Calculated properties

Ta2O5 (tantalum pentoxide) (Cmcm, orthorhombic); r2SCAN meta-GGA; energy spacing of the two uppermost valence bands 0.36 eV
Br1 C1 N3 Pr2 (Cmmm, orthorhombic); HSE06 hybrid DFT (remark: 4f levels left out); computed min. direct gap 3.19 eV